Simulation summary

| Formula | Space group | System | experimental value | Functional | Remark | Result |
|---|---|---|---|---|---|---|
| calcium platinum gallium silicide (Ca2Pt7GaSi3) | I-4m2 | bismuth atom occupying a silicon lattice site (5-fold site), 1 out of 6 | - | r2SCAN+SOC | doubtful: it includes the strain energy of another functional's geometry | energy of substitution 2.91 eV |
| MgZn2S2Se | Imm2 | - | - | SOGGA | - | polycrystalline transverse sound velocity 2.474 km/s; θ_D^el 299.2 K |
| TaTe2Se2 | Pma2 | - | - | r²SCAN | - | mean bond length at the Se site for 5-fold coordination 2.880 Å |
| Zn2TaN3 | Cmc21 | (100) surface, 4.9 Å film | - | SCAN+rVV10 | - | E_vac − E_VBM 5.57 eV |
| Ni4Al | I4/m | (001) surface, 5.3 Å film | - | MVS | - | near-Fermi-level density of states (DOS, window half-width ≈ 0.2 eV) 1.605 states/eV per atom |
| YScZn6 | P4/mmm | - | - | r²SCAN | - | near-Fermi-level density of states (DOS, window half-width ≈ 0.4 eV) 0.282 states/eV per atom |
| Ga5P3As2 | Imm2 | (100) surface, 5.9 Å film | GaP0.6As0.4 (alloy, F-43m): smallest direct gap = 2.16 eV (polycrystal, 1e+17 carriers per cm³, 300 K, electroreflectance) | HSE06 | - | calculated lowest direct bandgap 1.259 eV |
| MoCrAs2P2 | Cm | - | - | r²SCAN | - | formation energy per atom -0.27 eV per atom |